{"formula": "wurtzite MgO", "sg": "P63mc", "case": "(10-10) surface, 5.7 Å film", "xc": "DFT-PBEsol", "specific surface energy [J/m²]": 1.34, "measured": "MgO (Fm-3m): mean surface energy 1 J/m² (298 K)"}
{"formula": "MnVP2", "sg": "Pmn2_1, No. 31", "case": "(010)-oriented surface, 10.6 Å slab", "xc": "DFT-PBE", "remark": "doubtful: it includes the strain energy of another functional's geometry", "specific surface energy [J/m²]": 2.42}
{"formula": "wurtzite AlAs", "case": "(11-20)-oriented surface, 6.0 Å slab", "xc": "DFT-PBEsol", "specific surface energy [J/m²]": 0.79}
{"formula": "Ga2NAs", "sg": "R3m, No. 160", "case": "(11-20)-oriented surface, 3.6 Å slab", "xc": "DFT-PBE", "specific surface energy [J/m²]": 0.19}
{"formula": "CaZrSi2", "sg": "Amm2", "case": "(010) surface, 8.2 Å film", "xc": "MACE-MPA-0 (machine-learned potential)", "specific surface energy [J/m²]": 1.35}
{"formula": "Li2HfN2", "sg": "P-3m1, No. 164", "case": "(10-11)-oriented surface, 10.0 Å slab", "xc": "DFT-PBE", "specific surface energy [J/m²]": 2.18}
{"formula": "MoAl5", "sg": "P6_322, No. 182", "case": "(10-10)-oriented surface, 12.7 Å slab", "xc": "EAM (force field)", "specific surface energy [J/m²]": 1.33}
{"formula": "MnFeNi", "sg": "P3m1, No. 156", "case": "(11-20)-oriented surface, 4.9 Å slab", "xc": "MACE-MPA-0 (machine-learned potential)", "specific surface energy [J/m²]": 2.41}
{"formula": "HfZrSe4", "sg": "R-3m, No. 166", "case": "(11-20)-oriented surface, 9.9 Å slab", "xc": "DFT-PBEsol", "specific surface energy [J/m²]": 0.01}
{"formula": "ZrNiSi2", "sg": "Pmn2_1, No. 31", "case": "(010)-oriented surface, 17.2 Å slab", "xc": "DFT (LDA)", "specific surface energy [J/m²]": 2.54}
{"formula": "NiSi2", "sg": "I4/mcm", "case": "(100) surface, 8.2 Å film", "xc": "DFT-PBE", "remark": "doubtful: it includes the strain energy of another functional's geometry", "specific surface energy [J/m²]": 1.23}
{"formula": "TiP-type HfP", "sg": "P6_3/mmc, No. 194", "case": "(11-20)-oriented surface, 9.1 Å slab", "xc": "DFT-r2SCAN", "specific surface energy [J/m²]": 1.85}
{"formula": "AlB2", "sg": "P6/mmm, No. 191", "case": "(11-20)-oriented surface, 6.0 Å slab", "xc": "PET-OMat-S (machine-learned potential)", "specific surface energy [J/m²]": 2.07}
{"formula": "VN", "sg": "P63mc", "case": "(11-20) surface, 8.9 Å film", "xc": "DFT-PBE", "remark": "doubtful: it includes the strain energy of another functional's geometry", "specific surface energy [J/m²]": 1.48}
{"formula": "Li9Al4", "sg": "P-1", "case": "(110) surface, 4.3 Å film", "xc": "DFT-PBEsol", "remark": "doubtful: it includes the strain energy of another functional's geometry", "specific surface energy [J/m²]": 0.82}
{"formula": "PtCu3", "sg": "C2/m, No. 12", "case": "(010)-oriented surface, 6.8 Å slab", "xc": "PET-MAD-S 1.6 (machine-learned potential)", "specific surface energy [J/m²]": 1.95}
{"formula": "TiNiGe", "sg": "Pnma, No. 62", "case": "(010)-oriented surface, 7.5 Å slab", "xc": "DFT-r2SCAN", "specific surface energy [J/m²]": 2.35}
{"formula": "PdAuSn8", "sg": "C222, No. 21", "case": "(100)-oriented surface, 13.2 Å slab", "xc": "PET-OMat-S (machine-learned potential)", "specific surface energy [J/m²]": 0.55}
{"formula": "Ga5P2As3", "sg": "Cm", "case": "(010) surface, 3.9 Å film", "xc": "MACE-MPA-0 (machine-learned potential)", "specific surface energy [J/m²]": 0.57}
{"formula": "Ba2LaNbO6", "sg": "C2/m, No. 12", "case": "(010)-oriented surface, 9.1 Å slab", "xc": "MACE-MPA-0 (machine-learned potential)", "specific surface energy [J/m²]": 1.11}
{"formula": "Sn4GeSeTe4", "sg": "R3m, No. 160", "case": "(11-20)-oriented surface, 8.8 Å slab", "xc": "PET-OMAD-S (machine-learned potential)", "specific surface energy [J/m²]": 0.28}
{"formula": "Lu2Pt2BiSb", "sg": "R3m, No. 160", "case": "(11-20)-oriented surface, 6.9 Å slab", "xc": "DFT-PBEsol", "specific surface energy [J/m²]": 1.28}
{"formula": "AuAgAl", "sg": "R3m, No. 160", "case": "(11-20)-oriented surface, 7.4 Å slab", "xc": "r²SCAN+rVV10", "remark": "doubtful: it includes the strain energy of another functional's geometry", "specific surface energy [J/m²]": 1.23}
{"formula": "orthorhombic LiGaS2", "case": "(010)-oriented surface, 15.8 Å slab", "xc": "PET-OMAD-S (machine-learned potential)", "specific surface energy [J/m²]": 0.50}